Formula; Case; Theory; Result
neutral Mn atom interacting with a neutral Ir atom in vacuum; most stable electronic state found, plus sign indicates excess positive charge on the Ir side; scalar-relativistic r²SCAN; "dipole moment (1.3 Å apart) -0.01 D; dipole moment (1.4 Å apart) -0.04 D; dipole moment (1.5 Å apart) -0.15 D; dipole moment (1.6 Å apart) -0.49 D; dipole moment (1.8 Å apart) -1.65 D; dipole moment (2 Å apart) -1.97 D"
neutral Mg atom interacting with a neutral Zr atom in vacuum; most stable electronic state found, plus sign indicates excess positive charge on the Zr side; scalar-relativistic r²SCAN; "dipole moment (1.1 Å apart) 2.47 D; dipole moment (1.2 Å apart) 2.45 D; dipole moment (1.3 Å apart) 2.59 D; dipole moment (1.4 Å apart) 2.75 D; dipole moment (1.5 Å apart) 2.87 D; dipole moment (1.6 Å apart) 2.37 D"
gaseous C3H9NOSi (SMILES CC(C)=NO[SiH3]); from the crystal with space group P21/c, 4 formula units per primitive cell; rev-vdW-DF2; "dipole moment 2.02 D; lowest harmonic wavenumber 61 cm-1; mean Si-O bond length 1.685 Å"
gaseous SiCl2(OH2); name: aquadichlorosilicon; ωB97M-V without VV10//ωB97X-D3(BJ); dipole moment 3.13 D
gaseous MoO(SiH2F)F3; -; ωB97X-D3(BJ); dipole moment 0.94 D
gaseous GeH3(vinyl); -; PBE0-D3(BJ); "dipole moment 0.58 D; HOMO energy -7.93 eV; calculated HOMO-LUMO gap 7.56 eV; zero-point energy 171.3 kJ/mol; standard entropy at 298 K 299 J/(mol K); harmonic wavenumber of the strongest infrared band 2140 cm-1"
gaseous Bi(vinyl)2; name: divinylbismuth; ωB97M-V without VV10//ωB97X-D3(BJ); dipole moment 0.10 D
neutral Na atom interacting with a neutral Al atom in vacuum; most stable electronic state found, plus sign indicates excess positive charge on the Al side; scalar-relativistic r²SCAN; "dipole moment (0.35 Å apart) -1.88 D; dipole moment (0.4 Å apart) -1.98 D; dipole moment (0.45 Å apart) -2.01 D; dipole moment (0.5 Å apart) -2.04 D; dipole moment (0.6 Å apart) -0.72 D; dipole moment (0.7 Å apart) -2.12 D"
gaseous BHBr2; -; PBE0-D3(BJ); "dipole moment 0.33 D; HOMO energy -8.51 eV; calculated HOMO-LUMO gap 6.48 eV; zero-point energy 36.2 kJ/mol; standard entropy at 298 K 291 J/(mol K)"
gaseous WEt6; -; PBE0-D3(BJ); "dipole moment 1.08 D; HOMO energy -6.40 eV; calculated HOMO-LUMO gap 4.70 eV; zero-point energy 1029.2 kJ/mol; standard entropy at 298 K 592 J/(mol K); harmonic wavenumber of the strongest infrared band 3033 cm-1"
gaseous SiMe(SH); name: methyl(sulfanyl)silicon; ωB97M-V without VV10//ωB97X-D3(BJ); dipole moment 0.49 D
gaseous [Li(NEtMe)]2; -; PBE0-D3(BJ); "dipole moment 0.00 D; HOMO energy -4.99 eV; calculated HOMO-LUMO gap 4.41 eV; zero-point energy 578.7 kJ/mol; standard entropy at 298 K 472 J/(mol K); harmonic wavenumber of the strongest infrared band 2885 cm-1"
gaseous Ti(NH2)3; name: triamidotitanium; ωB97M-V without VV10//ωB97X-D3(BJ); dipole moment 0.00 D
neutral Sn atom interacting with a neutral Pb atom in vacuum; most stable electronic state found, plus sign indicates excess positive charge on the Pb side; scalar-relativistic r²SCAN; "dipole moment (0.9 Å apart) 0.60 D; dipole moment (1 Å apart) -1.41 D; dipole moment (1.1 Å apart) -0.44 D; dipole moment (1.2 Å apart) -0.02 D; dipole moment (1.3 Å apart) 0.16 D; dipole moment (1.4 Å apart) 0.23 D"
an isolated pair of neutral P and Au atoms; lowest electronic state found, positive if the Au end is positive; scalar-relativistic r²SCAN; "dipole moment (0.6 Å apart) 0.89 D; dipole moment (0.7 Å apart) 2.32 D; dipole moment (0.8 Å apart) 4.04 D; dipole moment (0.9 Å apart) 0.76 D; dipole moment (1 Å apart) -1.22 D; dipole moment (1.1 Å apart) -0.25 D"
gaseous TiF4(NHMe2); -; PBE0-D3(BJ); "dipole moment 5.39 D; HOMO energy -8.86 eV; calculated HOMO-LUMO gap 6.65 eV; zero-point energy 277.3 kJ/mol; standard entropy at 298 K 422 J/(mol K); harmonic wavenumber of the strongest infrared band 754 cm-1"